First-principles data

Ir2RhNiAl4 (P4mm), +0.75% biaxial strain in the (001) plane by r²SCAN+rVV10 → average DOS within approximately ±0.2 eV of the Fermi level 0.361 states/eV per atom
PbCdSeTe (R3m), +3% uniaxial strain along [11-20], other dimensions held by mBJ → calculated direct gap Eg,dir 1.417 eV
Mg2ZnO3 (P-3m1), -1% (11-20) biaxial strain by PBEsol → directional harmonic mean hole mass ⟨1/mh*⟩⁻¹ 1.058 m0, energy difference ΔE with respect to the unstrained lattice 2.331 meV per atom, average in-plane stress (tensile positive) -3.704 GPa
ZrSiC2 (Cm) by r²SCAN → calculated Eg 0.47 eV